Compound & Case & Functional & Remark & Result \\
\hline
Ti(C2H4)I3/Al3Ti(110) (Al-terminated) & - & rev-vdW-DF2 & this method missed its lab check; some starts fell apart, so it may be short-lived & formation energy w.r.t. Ti(s) + CH4(g) + HI(g) + H2(g) -3.80 eV \\
near-interface H interstitial at coherently strained Al0.25Ga0.75As on GaAs(001) & 5.6 Å into the Al0.25Ga0.75As from interface 1, bonded to 1 As + 1 Ga at charge +1, bonded to 1 Al at charge -1, Fermi level at the VBM of GaAs, against H2 molecules & HISS & one site in one model; not checked against measurements & formation energy of the +1 charge state 0.67 eV; formation energy of the 0 charge state 2.04 eV; formation energy of the -1 charge state 2.46 eV \\
Cl at an interstitial site in low-density amorphous InGaZnO4, ρ = 4.75 g cm⁻³ & relative to ½Cl2 with EF at the conduction band minimum, for a site whose q = -1 configuration is chloride, Cl bridging two Zn atoms at 2.36 and 2.37 Å & HSE06 & a learned potential made the glass; not checked against measurements; one site in one model & energy required to form the defect in charge state -1 -1.56 eV \\
fluorine interstitial (F_i) in a-In-Ga-Zn-O with In:Ga:Zn = 3:1:1 & site of a twofold-coordinated fluoride anion at charge -1, F–In distances of 2.23 and 2.24 Å, Fermi energy at the conduction band edge, with respect to ½F2 & r2SCAN & a learned potential made the glass; not checked against measurements; one site in one model & energy required to form the defect in charge state -1 -2.72 eV \\